Computed values

1. FePt in C2/m, (100) surface, 13.0 Å film: vdW-DF2 (remark: doubtful: it includes the strain energy of another functional's geometry) surface energy 1.31 J/m2
2. α-K2ZnBr4, neutral Zn vacancy (V_Zn), 28-atom supercell, referenced to the pure elements: DFT (r2SCAN) formation energy 4.74 eV